DFT results

Cr6WSi (space group Pm-3) | HSE06 hybrid DFT (remark: without LO-TO splitting) | highest phonon wavenumber at q = 0 (without LO–TO splitting) 384 cm⁻¹
LiO2Cl (space group No. 63) | GGA-PBEsol (remark: without LO-TO splitting) | highest phonon wavenumber at q = 0 (without LO–TO splitting) 825 cm⁻¹
Ga6O (space group No. 166) | GGA-PBEsol (remark: without LO-TO splitting) | highest phonon wavenumber at q = 0 (without LO–TO splitting) 573 cm⁻¹
LuBiO4 (space group P2/c) | SevenNet-l3i5 (machine-learned potential) (remark: doubtful; without LO-TO splitting) | highest phonon wavenumber at q = 0 (without LO–TO splitting) 607 cm⁻¹
InBi (space group No. 129), ε_biax = +4.5% in the (100) plane | GGA-PBEsol (remark: without LO-TO splitting) | highest phonon wavenumber at q = 0 (without LO–TO splitting) 118 cm⁻¹
Ga2Al2NSb3 (space group No. 5) | GGA-PBEsol (remark: without LO-TO splitting) | highest phonon wavenumber at q = 0 (without LO–TO splitting) 625 cm⁻¹
C16H8N2 (space group No. 2) | rVV10 (remark: without LO-TO splitting) | highest phonon wavenumber at q = 0 (without LO–TO splitting) 3124 cm⁻¹
Mg2AlSi2 (space group No. 71) | MACE-MPA-0 (machine-learned potential) (remark: without LO-TO splitting) | highest phonon wavenumber at q = 0 (without LO–TO splitting) 327 cm⁻¹
Cs2Ca2PAs (space group No. 99) | MACE-MPA-0 (machine-learned potential) (remark: without LO-TO splitting) | highest phonon wavenumber at q = 0 (without LO–TO splitting) 220 cm⁻¹
Ta3WC4 (space group No. 221) | PET-MAD-S 1.6 (machine-learned potential) (remark: without LO-TO splitting) | highest phonon wavenumber at q = 0 (without LO–TO splitting) 556 cm⁻¹
ScTlS2 (space group No. 166) | GGA-PBEsol (remark: without LO-TO splitting) | highest phonon wavenumber at q = 0 (without LO–TO splitting) 310 cm⁻¹
InPbIO6 (space group No. 149) | GGA-PBEsol (remark: without LO-TO splitting) | highest phonon wavenumber at q = 0 (without LO–TO splitting) 645 cm⁻¹
Hf5FeZn4 (space group No. 123) | GGA-PBEsol (remark: without LO-TO splitting) | highest phonon wavenumber at q = 0 (without LO–TO splitting) 197 cm⁻¹
YTaGe (space group P4/nmm) | PET-MAD-S 1.6 (machine-learned potential) (remark: without LO-TO splitting) | highest phonon wavenumber at q = 0 (without LO–TO splitting) 195 cm⁻¹
La4Al3Cd (space group No. 12) | GGA-PBEsol (remark: without LO-TO splitting) | highest phonon wavenumber at q = 0 (without LO–TO splitting) 296 cm⁻¹
Mg4SSeTe2 (space group P-4m2) | GGA-PBEsol (remark: without LO-TO splitting) | highest phonon wavenumber at q = 0 (without LO–TO splitting) 326 cm⁻¹
CoPtNi2Ag4 (space group No. 107) | HSE06 hybrid DFT (remark: doubtful; without LO-TO splitting) | highest phonon wavenumber at q = 0 (without LO–TO splitting) 193 cm⁻¹
NaZnBiSb (space group I4/mmm) | GGA-PBEsol (remark: without LO-TO splitting) | highest phonon wavenumber at q = 0 (without LO–TO splitting) 168 cm⁻¹
CuPbSeF (space group No. 129) | GGA-PBEsol (remark: without LO-TO splitting) | highest phonon wavenumber at q = 0 (without LO–TO splitting) 240 cm⁻¹
La2Cr2C3 (space group No. 12) | SevenNet-l3i5 (machine-learned potential) (remark: without LO-TO splitting) | highest phonon wavenumber at q = 0 (without LO–TO splitting) 682 cm⁻¹
TaPt6Pb (space group No. 123) | PET-MAD-S 1.6 (machine-learned potential) (remark: without LO-TO splitting) | highest phonon wavenumber at q = 0 (without LO–TO splitting) 165 cm⁻¹
Ti2Ta2Ru2Co3Ni3 (space group No. 8) | MACE-MPA-0 (machine-learned potential) (remark: without LO-TO splitting) | highest phonon wavenumber at q = 0 (without LO–TO splitting) 359 cm⁻¹
CoBiO (space group No. 166) | SevenNet-0 (machine-learned potential) (remark: without LO-TO splitting) | highest phonon wavenumber at q = 0 (without LO–TO splitting) 488 cm⁻¹
Li2SrSe2 (space group No. 164) | GGA-PBEsol (remark: without LO-TO splitting) | highest phonon wavenumber at q = 0 (without LO–TO splitting) 352 cm⁻¹
Hf2Co3Si (space group No. 194) | HSE06 hybrid DFT (remark: without LO-TO splitting) | highest phonon wavenumber at q = 0 (without LO–TO splitting) 419 cm⁻¹
MgZnS2 (space group No. 160) | GGA-PBEsol (remark: without LO-TO splitting) | highest phonon wavenumber at q = 0 (without LO–TO splitting) 388 cm⁻¹
ScSbSe3, nanosheet, isotropic in-plane strain of -0.8% | GGA-PBEsol (remark: without LO-TO splitting) | highest phonon wavenumber at q = 0 (without LO–TO splitting) 281 cm⁻¹
SrNiSeO6 (space group No. 149) | GGA-PBEsol (remark: without LO-TO splitting) | highest phonon wavenumber at q = 0 (without LO–TO splitting) 699 cm⁻¹
HfZrNi4 (space group No. 216) | SevenNet-l3i5 (machine-learned potential) (remark: without LO-TO splitting) | highest phonon wavenumber at q = 0 (without LO–TO splitting) 325 cm⁻¹
La2Ni3MnGe4 (space group No. 115) | GGA-PBEsol (remark: without LO-TO splitting) | highest phonon wavenumber at q = 0 (without LO–TO splitting) 253 cm⁻¹
In3Al2As5 (space group No. 166) | PET-MAD-S 1.6 (machine-learned potential) (remark: without LO-TO splitting) | highest phonon wavenumber at q = 0 (without LO–TO splitting) 237 cm⁻¹
Ti5Ir6Cu (space group No. 71) | MACE-MPA-0 (machine-learned potential) (remark: without LO-TO splitting) | highest phonon wavenumber at q = 0 (without LO–TO splitting) 282 cm⁻¹